DFT results

| Formula | Space group | System | Method | Remark | Largest spin moment on one atom [μB] |
|---|---|---|---|---|---|
| Cs$_2$IrOCl$_5$(001) slab | Cmcm, #63 | 12.9 Å film | r2SCAN | - | 0.846 |
| Li2UBr6(110) slab | C2/m | 11.3 Å slab | N12 | - | 2.101 |
| MoO$_3$-II | P2$_1$/m, #11 | bismuth dopant on a molybdenum site, 25% Bi | r2SCAN | doubtful: differences from other cells or methods may come from unequal k-meshes, smearings or other settings | 0.559 |
| FeNb$_2$S$_6$ | - | atomically thin sheet | HSEsol | - | 2.600 |